According to r2SCAN, silver tetrachloroaurate [C2/m, no. 12] (remark: doubtful: it includes the strain energy of another functional's geometry) has a formation enthalpy of -0.5 eV per atom. At the PBEsol level, Ag2BeF4 [I-42m, no. 121] shows an onset energy of strong light absorption (abs. coeff. 10/μm) of 4.259 eV, a reflectance at 589 nm of 7.928 %, an index of refraction at 589 nm of 1.783, a k at 589 nm of 0.026, an index of refraction at 193 nm of 1.625 and a k at 193 nm of 0.647. At the HLE17 level, Ag4SF2 [I4/mmm, no. 139] shows an electron effective mass m* of 0.46 m₀. According to optB88-vdW, In3CuAg8 [P3m1, no. 156] has a mean atomic volume of 19 Å³ per atom. According to r2SCAN, Pb2Zn2GeO8 [C2/m, no. 12] has a formation enthalpy of -1.3 eV per atom. According to HSE06+D3, Cl [Pbca] (at 8 GPa) has an electron effective mass m* of 0.93 m₀. At the PBEsol level, AcLi2NaP2 [P-3m1, no. 164] shows an electron effective mass m* of 0.41 m₀. At the Stillinger-Weber (force field) level, ordered Cd0.125Hg0.375Zn0.5Se [P3m1, no. 156] shows a shear modulus (VRH average) of 24.49 GPa, a modulus of elasticity (Hill average) of 64.60 GPa, a C11 of 103.0 GPa, a C12 of 46.18 GPa, a C13 of 37.67 GPa and a C33 of 88.96 GPa. According to r2SCAN, FeLa2MgO6 [C2/m, no. 12] (remark: doubtful) has a magnetic moment of 0.2 μB per atom. At the PBEsol level, NpLi3S4 [C2/c, no. 15] shows a shear modulus (VRH average) of 24.30 GPa, a modulus of elasticity (Hill average) of 61.33 GPa, a highest Γ-point phonon frequency of the simulation cell of 349.5 cm-1, a maximum local spin moment of 2.181 Bohr magnetons, a configurational energy (Fmmm ordering taken as zero) of -8.866 meV/atom and a Poisson's ratio (Voigt–Reuss–Hill average) of 0.262. According to HSE06, NiCs2TeO6 [P-3m1, no. 164] has a calculated band gap E_g of 3.0 eV. According to HSE06, BiBa4I5 [Immm, no. 71] has a calculated band gap E_g of 1.9 eV.